First-principles data

With HSE06, we obtain for the silicon-antimony pair (Si(i)–Sb(Si)) in Si-I (charge 0, spin 1/2, about Cs symmetry, nucleus: Si with 4 Si at 2.32 to 2.37 Å, 5.08 Å from the atom with the most spin, mean of 2 alike) a site spin magnetisation (Voronoi-cell integration) of 0.029 electrons, a s contribution to the site's PAW-sphere spin magnetisation of 0.005 electrons and a p-orbital spin population in the atom's PAW sphere of 0.011 electrons.
Calculations on the vacancy-indium pair (V(O)–In(Hf)) in monoclinic HfO2 (on the O site with 3 Hf neighbours at a mean 2.08 Å, net spin 1 μB at charge +2 and 0 μB at charge +1) with DD-r2SCAN (remark: the host also self-traps holes; from an extrapolated curve; such barriers missed their lab check, and real ones can be far lower) yield a classical hole capture barrier at charge +1 from the configuration coordinate diagram of 0.06 eV and an activation barrier for capture of a hole at charge +1, Marcus model of 0.07 eV.
With PBEsol ΔSCF on r2SCAN+rVV10 geometries, we obtain for a surface Mo atom (bonded to 2 O and 10 Mo, and to S of the adsorbate; 1.0 Å below the adsorbate-free surface's top heavy atom) beside intact adsorbed HexSH on half-monolayer (2×1) phase of O in triply coordinated sites on Mo(110) (coverage 0.89 per nm²) (remark: its lab check passed, but had no case like this; at best metastable, as a reacted form is lower) a Mo 3d5/2 core-level binding energy (CLBE, Fermi-level reference, aligned to one measured peak) of 228.32 eV and a Mo 3d5/2 chemical shift referenced to the substrate's own Mo 3d5/2 line of 0.43 eV.
Calculations on indium-site magnesium in GaInZnO4 in R3m (ordered model, charge -1, no free-carrier scattering, 1e20 defects/cm³) with PBEsol (partly with r2SCAN force constants) + T-matrix and Boltzmann transport (remark: the same calculation in r2SCAN missed its lab check on dopants that give free carriers; the defect's scattering is probably a little low; the real, disordered material conducts heat much less well) yield a mean phonon-defect scattering rate τ⁻¹ at a frequency of 0.5 THz of 0.016 ns⁻¹, a mean phonon-defect scattering rate τ⁻¹ at a frequency of 1 THz of 0.23 ns⁻¹, a mean phonon-defect scattering rate τ⁻¹ at a frequency of 1.5 THz of 1.1 ns⁻¹, a mean phonon-defect scattering rate τ⁻¹ at a frequency of 2 THz of 2.3 ns⁻¹, a mean phonon-defect scattering rate τ⁻¹ at a frequency of 3 THz of 18 ns⁻¹ and a mean phonon-defect scattering rate τ⁻¹ at a frequency of 4 THz of 42 ns⁻¹.
Calculations on substitutional Mn at the Al site of the Σ5 (310)[001] symmetric tilt grain boundary in CsCl-type RuAl (one solute atom per 0.84 nm²) with RPBE (remark: not checked against measurements) yield an E_seg at the most stable segregation site, relative to a substitutional site in bulk RuAl (negative if bound) of -0.06 eV.
With transition-state theory on optB88-vdW//r2SCAN+rVV10, we obtain for the reaction Ru(tmm)(CO)3 → C7H5O3Ru* + H* (by C-H scission; Ru(tmm)(CO)3 = tricarbonyl(trimethylenemethane)ruthenium) at a full inhibitor layer of acetic acid (bound by AcOH → C2H3O2* + ½ H2; 7.6 per nm²), less one molecule per cell, on bare (0001) face of ruthenium (1.57 nm² cell, gas at 10 Pa) (remark: not checked against measurements; assumes that the H is carried off; with estimated vibrations) a log10 of the net rate per site in s⁻¹ at 150 °C, ignoring competing reactions of -21.2, a log10 of the net rate per site in s⁻¹ at 250 °C, ignoring competing reactions of -17.4 and a log10 of the net rate per site in s⁻¹ at 350 °C, ignoring competing reactions of -14.7.
Calculations on a Cl atom (in Cl3H2MoN; bonded to Mo; one of 2 alike) of the adsorbed product of the step O-MoCl4* + NH3 → O-MoCl3(NH2)* + HCl (earlier: MoCl5 binds at O-H and loses Cl as HCl) on α-cristobalite SiO2(101) with 4.9 single silanols per nm² (coverage 0.61 per nm²) with PBEsol ΔSCF on r2SCAN+rVV10 geometries (remark: its lab check passed, but had no case like this; the product may have lower forms) yield a Cl 2p3/2 binding energy (referenced to the vacuum level of the adsorbate-free surface, calibrated to one measured line) of 205.11 eV.
Calculations on thermal ALD of CoSi on Co/Si-terminated CoSi(100) from Co(Me-amd)2, then SiH4, then H2 (doses: 10 Pa for 2 s then 100 Pa for 10 s then 100 Pa for 10 s, with 5 s purges, Me-amd: N,N'-dimethylacetamidinate) with a mean-field microkinetic model on optB88-vdW//rev-vdW-DF2 (worse than guessing on published processes) (remark: this model missed its lab check; growth from the precursor alone may be false; the precursor already loosens a ligand as it lands; the model has no sink for the precursor's carbon, so any that stays limits growth; unlimited, CVD-like growth from an endless supply of gas, off the film's composition, with solid C favoured) yield a net areal density of Co atoms added per cycle at 300 °C of 5900 atoms/nm², a net areal density of Si atoms added per cycle at 300 °C of 12000 atoms/nm², a net areal density of Co atoms added per cycle at 400 °C of 38000 atoms/nm² and a net areal density of Si atoms added per cycle at 400 °C of 75000 atoms/nm².